At the the RPA on formation and cohesion (on r2SCAN's orbitals) level, CuAgZn2 in Fm-3m shows a compound formation energy from RPA total energies of -0.05 eV/atom and an atomisation energy per atom within the random phase approximation (RPA) of 2.11 eV/atom.
At the PBEsol+DMFT at 600 K, paramagnetic level, FeIrO4 in I41md (double counting: following, kelvin: 600) shows a DMFT gap in the paramagnetic phase of 0.0 eV, a max. long-lived local moment mz (DMFT, PM phase) of 4.16 Bohr magnetons and a largest instantaneous local magnetic moment along one axis from DMFT of 4.26 Bohr magnetons.
According to DD-r2SCANH with spin-orbit coupling, MgCdGe2P4 in I-4 has a difference between the lowest direct and fundamental band gaps (E_dir − Eg) in DD-r2SCANH of 0.03 eV.
According to DFT (r2SCAN), Mg3Ru2 in P4132 has a ρ of 5.54 g/cm³, an energy relative to competing phases of -136 meV/atom, a crystal binding energy relative to isolated atoms of 3.68 eV/atom and a DOS at EF of 0.36 per eV per atom.
At the DFT (r2SCAN) level, the (11-23) surface of Zn3InGaO6 in R3m shows a surface energy of 1.39 J/m^2.
According to the Boltzmann equation for a metal (r2SCAN, scaled by Ziman's formula, with PBEsol's spin-orbit correction), Ta4W3Ru in Pmmm has a phonon-limited resistivity at 77 K from the Ziman formula (r2SCAN, including any spin-orbit correction) of 1.14 μΩ cm.
According to r2SCAN+DMFT at 600 K with a fixed double counting, paramagnetic, from the conductivity under 0.5 eV, TbMn4Si2 in P42/mnm (double counting: fixed, bands: r2scan, kelvin: 600, wavelength: 5000) has a DMFT plasma frequency from the optical conductivity below 0.5 eV of 3.42 eV.
According to r2SCAN+rVV10, half-Heusler ScRhTe has an enthalpy of formation of -1.19 eV/atom.